crystal  system  functional  remark  surface energy σ (mean of both faces) [J m⁻²]  relative energy with the bulk monoclinic (P21/c) phase set to zero [meV per cation]  parent bulk phase energy with the monoclinic (P21/c) bulk set to zero [meV per cation]
isolated slab with 4 metal-atom layers built from bulk P21/c Hf₀.₅Zr₀.₅O₂ in the (001) orientation  Hf and Zr in alternate planes, bare  one-shot HSE06 on r2SCAN+rVV10 orbitals and geometries  not checked against measurements  1.52  629.8  0.1